Calculated properties

Compound	Case	Method	Remark	Result
reaction Ni(dmap)* + H* → Ni* + Hdmap* on Si-terminated NiSi2(111)	Hdmap: 1-dimethylamino-2-propanol, dmap: 1-dimethylamino-2-propoxide	r²SCAN+rVV10//rev-vdW-DF2	this method puts whole depositions too far uphill	reaction energy for separately adsorbed reactants and products 1.45 eV
reaction Hf(N(CH3)2)N* → Hf(N(CH3)2)* + N* on Hf/N-terminated HfN(100)	-	r²SCAN+rVV10//rev-vdW-DF2	this method puts whole depositions too far uphill; the program warned about an electronic state	reaction energy for separately adsorbed reactants and products 2.71 eV
the reaction AlHCl* → AlH* + Cl* on Ru(0001)	-	rev-vdW-DF2	this method puts whole depositions too far uphill	reaction energy for separately adsorbed reactants and products 0.22 eV
hydroxylated monoclinic HfO2(-111) with 2.3×10¹⁴ cm⁻² terminal and 2.3×10¹⁴ cm⁻² bridging OH groups	reaction O-H* + (O)2Hf(C5H5)(NMe2)* → (O)3Hf(C5H5)* + HNMe2 (later ligand exchange; following O-H* + HfCp(NMe2)3 → O-Hf(C5H5)(NMe2)2* + HNMe2 and then O-H* + O-Hf(C5H5)(NMe2)2* → (O)2Hf(C5H5)(NMe2)* + HNMe2; the grafted Hf is bonded to three O of the surface), slab model with a 1.31 nm² lateral cell	rev-vdW-DF2//r²SCAN+rVV10	not checked against measurements	overall reaction energy, products separated 1.24 eV; energy of reaction to the adsorbed products (desorption not included) 0.03 eV; energy of desorption of the gaseous product 1.21 eV
clean Mo(110) surface	reaction Ru(tmm)(CO)3 → C7H5O3Ru* + H* (by C-H scission; Ru(tmm)(CO)3 = tricarbonyl(trimethylenemethane)ruthenium) at a full inhibitor layer of butanal (bound by butanal → C4H7O* + ½ H2; 5.9 per nm²), 1.54 nm² of surface per supercell	optB88-vdW//r²SCAN+rVV10	not checked against measurements; the inhibitors move aside, over an unknown barrier	ΔE_r for forming the adsorbed products from the non-interacting reactants 2.01 eV
α-cristobalite SiO2(101) with 4.9 single Si-OH groups per nm²	reaction O-GaEt2* → O-GaHEt* + CH2=CH2 (β-hydride elimination; following O-H* + GaEt3 → O-GaEt2* + C2H6; the grafted Ga is bonded to one O and one OH of the surface), slab model with a 1.63 nm² lateral cell	ωB97M-V//r²SCAN+rVV10 with a CCSD(T) cluster correction	not checked against measurements	overall reaction energy, products separated 1.78 eV; energy of reaction to the adsorbed products (desorption not included) 1.33 eV; energy of desorption of the gaseous product 0.44 eV
1,3-cyclohexadiene dissociation (C6H8* → cyclo-CH2CHCHCHCHCH* + H*) on Rh(211)	chd: 1,3-cyclohexadiene	rev-vdW-DF2	not checked against measurements	reaction energy for separately adsorbed reactants and products -0.32 eV
*CH3NH2 → *CH3NH + *H on the Co/Si-terminated CoSi(100) facet	-	rev-vdW-DF2	not checked against measurements	reaction energy for separately adsorbed reactants and products 0.06 eV
amorphous Al2SiO5	reaction Si-O + HF → Si-F + H-O of one molecule with one Si-O bond, mean over 3 typical bonds	PBE0-D3(BJ) on r²SCAN+rVV10 geometries	the same calculation in r2SCAN+rVV10 missed its lab check on reaction energies; a learned potential made the glass; the search is unsure in glasses with a metal; at some sites it includes a lasting rearrangement of the glass	Δ_rE relative to the infinitely separated molecule and glass, negative if exoergic 0.07 eV
the reaction CH3CH(CH2)CH3* → CH3C(CH2)CH3* + H* on Al/Sc-terminated Al3Sc(111)	-	r²SCAN+rVV10//rev-vdW-DF2	not checked against measurements	reaction energy for separately adsorbed reactants and products 0.21 eV
CH2C(O)CH2O* + O* → CH2C(O)CHO* + OH* on Cu(111)	-	rev-vdW-DF2	not checked against measurements	reaction energy for separately adsorbed reactants and products -0.17 eV
CH2NC(CH3)NC* + O* → CHNC(CH3)NC* + OH* on Co(0001)	-	r²SCAN+rVV10//rev-vdW-DF2	not checked against measurements	reaction energy for separately adsorbed reactants and products 0.14 eV
Ir(111) clean surface	reaction Co(C5H5)(CO)* → Co(C5H5)* + CO* (further dissociation; following CoCp(CO)2 → Co(C5H5)(CO)* + CO*; the grafted Co is bonded to three Ir of the surface), slab model with a 1.02 nm² lateral cell	RPBE//r²SCAN+rVV10	not checked against measurements; a structure isn't fully relaxed; its electronic state is in doubt; other bonds change too; the initial surface has a lower form	reaction energy (ΔE_rxn) -0.89 eV
AlN(10-10), outermost Al atoms each bonded to one NH2, outermost N atoms each bonded to one H	reaction N-H* + N-AlMeCl* → (N)2AlCl* + CH4 (later ligand exchange; following N-H* + AlMe2Cl → N-AlMeCl* + CH4; the grafted Al is bonded to one N and one NH2 of the surface), slab model with a 0.93 nm² lateral cell	ωB97M-V//r²SCAN+rVV10	not checked against measurements	energy of reaction to the separated products, best of the sites examined 0.60 eV
H-terminated Ge(100)-(2×1) (one H per dimer atom)	etch step (*Ge)GeF3 + HF(g) → *GeH + GeF4(g) (HF breaking the last Ge-Ge back bond; once the site has reacted with 2 HF), simulation box with 1.28 nm² in-plane area	RPBE//r²SCAN+rVV10	not checked against measurements; may include the relief of strain in an etched pit	relative energy of the separated products (separated reactants = 0) -0.04 eV; energy of reaction from infinitely separated reactants to surface-bound products prior to desorption 0.93 eV; desorption energy E_des of the volatile product -0.97 eV
reaction CpH* → (Cp)* + H* on Si-terminated tetragonal MoSi2(112)	-	rev-vdW-DF2	not checked against measurements; the surface itself rearranges	reaction energy for separately adsorbed reactants and products 0.27 eV
non-crystalline Si3N4 with areal densities of 4.3 F and 4.3 NH per square nanometre	reaction F* + HfCl4 → Cl* + HfFCl3, 1.16 nm² of surface per supercell	HSE06-D3(BJ)//r²SCAN+rVV10	not checked against measurements; its edge-sharing tetrahedra may be unusually reactive; one patch of a glass that a learned potential made; the slab has a lower form	ΔE_r for forming the adsorbed products from the non-interacting reactants -0.80 eV; overall energy change of reaction from isolated reactants to isolated products 0.29 eV; energy required to desorb the gaseous product 1.09 eV
the reaction Al(CH3)ClF* → AlClF* + CH3* on Al-terminated Al3Ti(110)	-	rev-vdW-DF2	this method puts whole depositions too far uphill	reaction energy for separately adsorbed reactants and products 0.45 eV
amorphous Si36N22C28H54 (SiCN:H, [H] = 39 at.%)	reaction Si-CH3 + H2 → Si-H + CH4 of one molecule with one Si-CH3 bond, at one representative 1.87 Å Si–C bond, attacked Si coordinated by 1 H and 3 C, leaving C by 3 H and 1 Si at 105°, 113° and 114° to that bond	rev-vdW-DF2 on r²SCAN+rVV10 geometries	the same calculation in r2SCAN+rVV10 missed its lab check on reaction energies; the glass is a bond-switching model	reaction energy ΔE (from the isolated molecule and bare glass, byproduct released as gas, negative if favorable) -0.22 eV
bond scission of adsorbed CH2NHC that gives CHNHC* and H* on nickel (111)	-	optB88-vdW//rev-vdW-DF2	not checked against measurements	reaction energy for separately adsorbed reactants and products 0.20 eV
the reaction Ta(NH2)F5* → Ta(HF)(NH)F4* on N-terminated ε-TaN(10-11)	-	optB88-vdW//rev-vdW-DF2	this method puts whole depositions too far uphill; a bond is so stretched that an adsorbate may be little more than its pieces	reaction energy for separately adsorbed reactants and products 0.63 eV
clean W(110) surface	reaction HfCp(OMe)3 → C8H13HfO3* + H* (by C-H scission; HfCp(OMe)3 = (cyclopentadienyl)trimethoxohafnium) at a full inhibitor layer of (dimethylamino)trimethylsilane (bound by SiMe3(NMe2) → SiC5H14N* + ½ H2; 2.0 per nm²), less one molecule per cell,, 1.48 nm² of surface per supercell	optB88-vdW//r²SCAN+rVV10	not checked against measurements; other bonds change too	ΔE_r for forming the adsorbed products from the non-interacting reactants -4.05 eV
Rh(CH2CHCH2)2(ad) + H(ad) → Rh(CH2CHCH2)(ad) + CH3CHCH2(ad) on RhSi(011) (MnP prototype, Si termination, b < a < c)	-	r²SCAN+rVV10//rev-vdW-DF2	this method puts whole depositions too far uphill	reaction energy for separately adsorbed reactants and products -0.41 eV
hydroxylated wurtzite ZnO(0001), with 5.6 bridging OH per nm²	reaction OH* + aniline → NHPh* + H2O (surface group's replacement), 1.08 nm² cell	HSE06-D3(BJ)//r²SCAN+rVV10	not checked against measurements; the polar slab has an unscreened field; the product isn't quite the equation's	reaction energy after desorption of the gaseous product, relative to the separated reactants -0.02 eV; E_rxn with the gaseous product still adsorbed, relative to the separated reactants -1.42 eV; energy of desorption of the gaseous product 1.40 eV